Ti2FeIrSb2 (space group #160) was studied in DFT (r2SCAN), where its plasma energy ħω_p equals 1.58 eV, its Fermi velocity vF (rms) equals 2.18 ×10⁵ m/s, its resistivity–mean free path product (ρλ) equals 45.1 ×10⁻¹⁶ Ω m², its lowest free-carrier plasma energy equals 1.58 eV, its maximum plasma frequency equals 1.59 eV and its resistivity scaling figure of merit ρλ for the best axis equals 45.0 ×10⁻¹⁶ Ω m².
Within DFT (r2SCAN), TiMnIr6 (space group #123) is found to have a product of resistivity and electron mean free path along the least favourable axis of 11.5 ×10⁻¹⁶ Ω m².
HfCu2Zn (space group Fm-3m) was studied in DFT (r2SCAN), where its absorption cross section per unit volume of a small sphere in water from 400 to 700 nm equals 19 μm²/μm³ and its absorption cross section per unit volume of a small sphere in water from 700 to 1350 nm equals 5.9 μm²/μm³.
Within hybrid DFT (HSE06), CsLiPaS3 (space group #63) is found to have a calculated Eg^dir of 2.31 eV.